When monoclinic Hg5PbS6 [No. 6] is calculated with SevenNet-l3i5+D3(BJ) (machine-learned potential), the energy of formation is -0.24 eV per atom.
When GaInAs2 [C2/m] is calculated with PET-OMAD-S (machine-learned potential), the energy of formation is -0.05 eV per atom.